First-principles data

Crystal	Space group	System	Functional	Remark	Result
SiOCH model surface of methylated a-SiO2 (2.8 Si-CH3/nm², 1.4 OH/nm²)	-	reaction CHO2* + H2 → HCOOH + H* at a full inhibitor layer of HCOOH (bound by HCOOH + OH* → CHO2* + H2O; 1.4 per nm²), 1.45 nm² cell, gas at 10 Pa	transition-state theory on optB88-vdW//r2SCAN+rVV10	r2SCAN+rVV10 missed its lab check on layers' densities and losses; one patch of a glass that a learned potential made; the slab may have a lower form	Arrhenius activation energy for reaction from the adsorbed state (250 °C) 1.89 eV; log10 k_fwd (k_fwd in s⁻¹, adsorbed reactant) at 250 °C -9.1; log10(k_rev/s⁻¹) at 250 °C 1.7; log10 of the probability of reaction per gas-surface collision at 250 °C -20.8
ZnInGaO4	R3m	Co on Ga's site, ordered model, neutral, 2 unpaired electrons, 1e20 defects/cm³	r2SCAN + T-matrix and Boltzmann transport	this method missed its lab check; leaves out scattering by the defect's spin or reorientation; the real, disordered material conducts heat much less well	average phonon-defect scattering rate at 0.5 THz due to the mass difference only 0.00013 ns⁻¹; average phonon-defect scattering rate at 1 THz due to the mass difference only 0.0021 ns⁻¹; average phonon-defect scattering rate at 1.5 THz due to the mass difference only 0.011 ns⁻¹; average phonon-defect scattering rate at 2 THz due to the mass difference only 0.033 ns⁻¹; average phonon-defect scattering rate at 3 THz due to the mass difference only 0.065 ns⁻¹; average phonon-defect scattering rate at 4 THz due to the mass difference only 0.36 ns⁻¹